First-principles data

Co3 Fe2 Ge1 (P-3m1); DFT-HSE06; average DOS within approximately ±0.4 eV of the Fermi level 0.097 states/eV per atom; electron spin polarization in an energy window around EF 88.22 %; largest single-site spin moment (m_max) 3.339 μ_B
C1 Ni1 Ti1 (P-62m), neutral titanium-on-nickel antisite (Ti_Ni), 27-atom cell, chemical potentials of the pure elements; DFT-r2SCAN; E_form 0.65 eV
O6 Pd3 Zn1 (Cmmm), neutral vacant palladium site (Va_Pd) (4-fold site), calculated in a cell of 40 atoms; DFT-PBEsol (remark: doubtful: the moment doesn't fit the electron count, so bands are partly filled on this k-mesh); total spin magnetic moment of the cell 1.893 μ_B; largest single-site spin moment (m_max) 0.240 μ_B
Zr5Ti3N8 (P2/m), neutral Ti-on-Zr antisite (site 3 of 3), 32-atom cell; DFT (LDA); average DOS within approximately ±0.4 eV of the Fermi level 0.393 states/eV per atom
Lu1 O2 Rb1 (P63/mmc), (11-20) surface, 5.1 Å thick; DFT-PBEsol; E_vac − E_CBM 1.41 eV
K5AuP2 (R-3m); DFT-PBEsol; elastic stiffness coefficient c33 56.20 GPa; elastic stiffness coefficient c44 4.85 GPa; Hill-averaged Poisson ratio 0.318; longitudinal wave speed cL in a polycrystal 3.253 km/s; speed of sound (shear waves, polycrystal) 1.681 km/s; ΘD (elastic) 181.7 K
C1 N2 O2 Yb2 (P-3m1), silicon dopant on a carbon site (Si_C), on 1 of 4 sublattice sites; DFT-PBEsol; energy of substitution 1.85 eV
C2 Cs1 K1 (Pnma); rev-vdW-DF2 (remark: doubtful: it includes the strain energy of another functional's geometry); E_form 0.27 eV atom⁻¹
Ti12Sn3Pb (Imm2); DFT-PBEsol; longitudinal wave speed cL in a polycrystal 5.174 km/s; speed of sound (shear waves, polycrystal) 2.503 km/s; ΘD (elastic) 322.8 K
Ba1 La2 Pt1 (R-3m), (11-20) surface, 6.3 Å thick; r²SCAN+SOC; average DOS within approximately ±0.2 eV of the Fermi level 1.796 states/eV per atom
C3 Ge8 Sn3 (Cm), neutral vacant carbon site (Va_C) (site 1 of 3), calculated in a cell of 42 atoms; DFT-PBEsol; maximum host-atom displacement Δr_max 1.304 Å
orthorhombic-I zirconium(IV) oxide (Pbca), (0 1 0) surface, 5.0 Å thick; DFT-r2SCAN; valence band maximum below the vacuum level 7.46 eV
Ni7 Pd5 (C2/m), (1 0 0) surface, 11.7 Å thick; DFT-r2SCAN; average DOS within approximately ±0.2 eV of the Fermi level 0.858 states/eV per atom; electron spin polarization in an energy window around EF -69.21 %; largest single-site spin moment (m_max) 1.125 μ_B
Ca3 Ni2 Sn4 (C2/m); DFT-HSE06 (remark: doubtful: it includes the strain energy of another functional's geometry); E_form -0.52 eV atom⁻¹
As1 In5 N1 P3 (Cm), (0 1 0) surface, 8.1 Å thick; MS1; valence band maximum below the vacuum level 5.36 eV
Al3 Cu2 (P-3m1), niobium dopant on a copper site (Nb_Cu), on 1 of 18 sublattice sites; DFT-r2SCAN; average DOS within approximately ±0.4 eV of the Fermi level 0.258 states/eV per atom
Hf2FeCu (Fm-3m), (110) surface, 8.9 Å film; r²SCAN+rVV10 (remark: doubtful: it includes the strain energy of another functional's geometry); γ_surf 2.23 J/m^2
TiPt4Pd3Si8 (Pm), neutral Si vacancy (site 2 of 8), 32-atom cell; DFT-HSE06; average DOS within approximately ±0.4 eV of the Fermi level 0.268 states/eV per atom
monoclinic zinc diarsenide; PET-OMat-S+D3(BJ) (machine-learned potential); E_form -0.06 eV atom⁻¹; vs expt.: formation enthalpy -7.6 kcal/mol, or -0.11 eV/atom (298 K)
As3 Y5 (P63/mcm), strontium dopant on an yttrium site (Sr_Y) (15-fold site), on 1 of 20 sublattice sites; DFT-HSE06; average DOS within approximately ±0.4 eV of the Fermi level 0.573 states/eV per atom
Sc3ZnAl3Si2 (P-62m), (10-10) surface, 17.4 Å film; HISS (remark: doubtful: it includes the strain energy of another functional's geometry); γ_surf 1.34 J/m^2
AuPd2InSn2 (P-3m1), (11-20) surface, 9.1 Å film; DFT-PBEsol; theoretical band gap Eg 0.00 eV
Ba3 La4 O9 (R3), phosphorus dopant on an oxygen site (P_O) (site 3 of 3), on 1 of 18 sublattice sites; DFT-r2SCAN; total spin magnetic moment of the cell 1 μ_B; largest single-site spin moment (m_max) 0.624 μ_B
A15 Ta3Au, scandium dopant on a tantalum site (Sc_Ta), with 16.7% scandium; OFR2; average DOS within approximately ±0.4 eV of the Fermi level 0.847 states/eV per atom